methylated a-SiO2 (SiOCH model) with 2.8 Si-CH3 and 1.4 OH per nm², butyl(dimethylamino)dimethylsilane adsorbed, 1.45 nm² supercell; optB88-vdW//r2SCAN+rVV10 (remark: not checked against measurements; one patch of a glass that a learned potential made; the slab may have a lower form); molecular adsorption energy (negative if bound) -1.32 eV
clean Ru(0001), tetrakis(tert-butoxo)hafnium adsorbed on a full inhibitor layer of 3-hexyne (bound by hexyne → C6H9* + ½ H2; 3.2 per nm²), 1.57 nm² supercell; rev-vdW-DF2//r2SCAN+rVV10 (remark: not checked against measurements); molecular adsorption energy (negative if bound) -0.85 eV
amorphous Si3N4 with 4.3 NH2 and 4.3 NH per nm², carrying the product of Mo(PhEt)2 → Mo(PhEt)* + PhEt, H2 adsorbed, 1.16 nm² supercell; optB88-vdW//r2SCAN+rVV10 (remark: not checked against measurements; one patch of a glass that a learned potential made; the precursor's own reaction is doubtful; the slab has a lower form); molecular adsorption energy (negative if bound) -0.15 eV
amorphous Al2O3 with 7.2 OH/nm², butylphosphonic acid adsorbed, 1.11 nm² supercell; rev-vdW-DF2//r2SCAN+rVV10 (remark: not checked against measurements; one patch of a glass that a learned potential made; the slab has a lower form); molecular adsorption energy (negative if bound) -2.40 eV